Computed values

When a substitutional Al impurity at the Ga site in Sc-Ru-Ga-Sn compound Sc$_4$Ru$_2$GaSn (R$\bar{3}$m, #166) (substituted fraction x = 1/4) is calculated with optB86b-vdW, the density of states within about 0.4 eV of the Fermi level is 0.525 states/eV per atom.
When MgPt7Ge2Bi2 (Fmmm) is calculated with AM05, the density of states within about 0.4 eV of the Fermi level is 0.544 states/eV per atom.
When neutral Ne in an interstitial position in zirconium titanium indium selenide Zr$_3$TiIn$_3$Se$_8$ (R$\bar{3}$m, #166) (simulation box of 30 atoms) is calculated with PBEsol, the density of states within about 0.4 eV of the Fermi level is 0.514 states/eV per atom.
We ran HISS on Ge8SiC (Imm2) and found that its density of states within about 0.4 eV of the Fermi level is 0.013 states/eV per atom.
We ran PBEsol on a neutral V vacancy (next to 8 V) in V3W (Fm-3m) (32-atom cell) and found that its density of states within about 0.4 eV of the Fermi level is 1.318 states/eV per atom.
When Ni substituting for Au (4-fold site) in BaAu3Ge (C2/m) (1 in 18) is calculated with HISS, the density of states within about 0.4 eV of the Fermi level is 0.310 states/eV per atom.
When CaAu2Al (P63/mmc) is calculated with mBEEF, the density of states within about 0.4 eV of the Fermi level is 0.362 states/eV per atom.
When Sc$_4$Nb$_6$Ge$_5$As (Cm, #8) (closely spaced dopants) is calculated with r2SCAN, the density of states within about 0.4 eV of the Fermi level is 0.499 states/eV per atom and the interaction energy of the pair (negative for attraction) is -0.175 eV.